| Compound | Case | Functional | Remark | Result |
|---|---|---|---|---|
| In in place of one Si atom 6.1 Å below the Si-terminated CoSi2(111) surface | - | r2SCAN+rVV10 on rescaled rev-vdW-DF2 geometries | the same calculation in rev-vdW-DF2 missed its lab check on pure metals; the thin clean slab is slightly more stable with its upper planes slid | E_subst for In replacing Si, with μ(In) = E(InH₃, gas) − (3/2)E(H₂, gas) and μ(Si) = E(solid Si) per atom 0.08 eV |
| a-TiO₂ with a surface OH coverage of 4.1 per nm² | reaction O-H* + MoO2Cl2 → O-MoO2Cl* + HCl at a full inhibitor layer of acetic acid (bound by AcOH + OH* → C2H3O2* + H2O; 4.1 per nm²), less one molecule per cell,, at a gas pressure of 10 Pa, in a 1.46 nm² simulation cell | transition-state theory on optB88-vdW//r2SCAN+rVV10 | not checked against measurements; one patch of a glass that a learned potential made; with estimated vibrations | Arrhenius activation energy of the surface reaction starting from the adsorbed state at 400 °C 0.69 eV; log10 of the rate constant from the adsorbed state in s⁻¹ at 400 °C 8.0; log10 of the reverse rate constant in s⁻¹ at 400 °C 9.1; log10 of the reaction probability at 400 °C -2.6 |
| gas-phase negative ion formation via e⁻ + RuHCl₃ → RuHCl₂⁻ + Cl | - | B2GP-PLYP-D3(BJ)//ωB97X-D3(BJ) | not checked against measurements; a ground state's spin is unsure | 0 K thermochemical threshold energy 0.08 eV |
| surface reaction Al(CH₃CH(CH₂)CH₃)2Cl(ads) → Al(CH₃CH(CH₂)CH₃)Cl(ads) + CH₃CH(CH₂)CH₃(ads) on Al₃Ta(110) with Al termination | - | rev-vdW-DF2 | - | r(Al···C) of the scissile bond in the transition structure 2.45 Å; abs(ν_imag) at the TS, rigid slab 51 1/cm; net atomic Bader charges summed over the adsorbate in the transition state -0.91 e; E_ZPE(TS) − E_ZPE(IS) 0.02 eV |